Compound	Symmetry	Case	Functional	Remark	Formation energy E_f [eV]
Ba3Sc2ZrO9 (barium scandium zirconium oxide)	P-3m1, no. 164	neutral O vacancy (VO) (next to 2 Sc), 30-atom cell, chemical potentials of the pure elements	DFT-PBEsol	-	-0.20
Ba2CdH6 (barium cadmium hydride)	I4/mmm, no. 139	neutral H vacancy (VH) (12-fold site), 45-atom cell, chemical potentials of the pure elements	DFT-PBEsol	-	1.06
Pd2AuSi4 (palladium gold silicide)	R-3m, no. 166	neutral Pd on the Si site (PdSi) (6-fold site), 28-atom cell, chemical potentials of the pure elements	DFT-HSE06	doubtful: it includes the strain energy of another functional's geometry	-0.46
lithium iodate (LiIO3)	P3, no. 143	neutral H interstitial (H_i), 30-atom cell, chemical potentials of the pure elements	DFT-PBEsol	doubtful: two programs disagree under PBEsol	0.61
CaAuAl	Pnma	neutral Ca-on-Au antisite, 24-atom cell, from the pure elements	DFT-HSE06	doubtful: it includes the strain energy of another functional's geometry	3.68
Ti3Co4Ni2Al3 intermetallic	P4mm, no. 99	neutral Ti on the Ni site (TiNi) (13-fold site), 48-atom cell, chemical potentials of the pure elements	DFT-r2SCAN	doubtful	1.40
Zr2TaC2 (zirconium tantalum carbide)	C2/c, no. 15	neutral Zr self-interstitial (Zr_i), 30-atom cell, chemical potentials of the pure elements	r2SCAN+SOC	doubtful: it includes the strain energy of another functional's geometry	4.79
ordered NiTe0.5Se1.5	-	neutral Ni vacancy (VNi) (next to 4 Se and 2 Te) in a sheet, 36-atom cell, chemical potentials of the pure elements	DFT-HSE06	doubtful: it includes the strain energy of another functional's geometry	1.68